Within optB88-vdW//rev-vdW-DF2, the reaction Pt(MeCp)(CH3)3(g) + 9 N2H4(g) → Pt(s) + 9 HCN(g) + 8 H2(g) + 9 NH3(g) (remark: this method missed its lab check, putting depositions too far uphill) is found to have a ΔE<sub>rxn</sub> (electronic) of 1.18 eV, a Gibbs free energy of reaction at 200 °C and 1 bar partial pressure of each gas of -12.15 eV, a Gibbs free energy of reaction at 300 °C and 1 bar partial pressure of each gas of -14.38 eV and a Gibbs free energy of reaction at 400 °C and 1 bar partial pressure of each gas of -16.64 eV.